{"formula": "V₈GaC₄", "sg": "P1̄", "case": "neutral vanadium-site vacancy (site 4 of 4), 26-site supercell, all Δμ = 0 relative to the elemental phases", "xc": "mBEEF", "remark": "doubtful: it includes the strain energy of another functional's geometry", "defect formation energy [eV]": 3.92}
{"formula": "CuMnNiGeO₆", "sg": "R3", "xc": "DFT-PBEsol", "remark": "not the ground state", "theoretical band gap [eV]": 0.00}
{"formula": "V4Fe5Al", "sg": "P4/mmm", "case": "(110) surface, 6.0 Å film", "xc": "DFT-PBEsol", "work function [eV]": 4.81}
{"formula": "Ti₃Sn", "sg": "Pm3̄n", "case": "neutral titanium-site vacancy, Sn-rich limit, 32-atom supercell", "xc": "DFT-PBEsol", "defect formation energy [eV]": 1.31}
{"formula": "Ti3Ir2Sn3", "sg": "P-62m", "case": "W substituting for Ti, 1 in 9", "xc": "DFT-PBEsol", "substitution energy [eV]": 1.97}
{"formula": "PtSeTe", "sg": "P3̄m1", "case": "isolated sheet, layer number N = 1", "xc": "DFT (LDA)", "remark": "doubtful: it includes the strain energy of another functional's geometry", "energy of formation [eV/atom]": -0.30}
{"formula": "ScNi₄Zn", "sg": "F4̄3m", "case": "neutral nickel-site vacancy, 24-site supercell", "xc": "DFT-HSE06", "density of states within about 0.4 eV of the Fermi level [states/eV per atom]": 0.453}
{"formula": "Ti₂Pt₆CuAg₃", "sg": "Cm", "xc": "EAM (force field)", "remark": "doubtful: it relaxed to a cell whose proportions differ from the given one's by over 8%", "shear modulus (Hill average) [GPa]": 54.13, "Young's modulus (Hill average) [GPa]": 148.8, "highest zone-centre vibration of the computed cell [cm⁻¹]": 261.7, "energy of mixing from TiPt3Ag2 and TiPt3Cu2 in the Cmmm structure [meV/atom]": 11.77, "Poisson's ratio (Hill average)": 0.375, "longitudinal speed of sound in a polycrystal [km/s]": 4.238}
{"formula": "FrCuAs", "sg": "C2/m", "xc": "DFT-PBEsol", "volume [Å³/atom]": 30.9}
{"formula": "Ti₂Co₃Al", "sg": "Cmmm", "case": "(100) facet, d_slab = 4.1 Å", "xc": "r²SCAN+rVV10", "remark": "doubtful", "density of states within about 0.2 eV of the Fermi level [states/eV per atom]": 0.804, "spin polarisation near the Fermi level [%]": -17.09, "largest spin moment on one atom [μB]": 1.219}
{"formula": "Sc5Ru4Ga", "sg": "P4/mmm", "case": "(101) surface, 9.4 Å film", "xc": "vdW-DF2", "remark": "doubtful: it includes the strain energy of another functional's geometry", "surface energy [J/m2]": 1.72}
{"formula": "ordered PdSe₀.₅S₁.₅", "sg": "P2₁", "case": "substitutional tellurium impurity at the selenium site, site fraction 1/4", "xc": "rVV10", "density of states within about 0.4 eV of the Fermi level [states/eV per atom]": 0.224}
{"formula": "Sc7TaPt2Pd4Zn2", "sg": "Cm", "case": "middle pair", "xc": "DFT-HSE06", "remark": "doubtful: it includes the strain energy of another functional's geometry", "interaction energy of the pair (negative for attraction) [eV]": -0.359}
{"formula": "ordered Ga₀.₂Al₀.₈As₀.₂Sb₀.₈", "sg": "Imm2", "xc": "PET-OMat-S (machine-learned potential)", "remark": "without LO-TO splitting", "top optical phonon [cm-1]": 330}
{"formula": "ordered PbSn₃Se₃.₅S₀.₅", "sg": "Cm", "xc": "SOGGA", "hole mass (harmonic mean over directions) [m_e]": 0.124}
{"formula": "ZrP₂O₆F₂", "sg": "P3̄m1", "case": "isolated sheet, layer number N = 1", "xc": "HSE06+D3", "electron affinity [eV]": 3.08}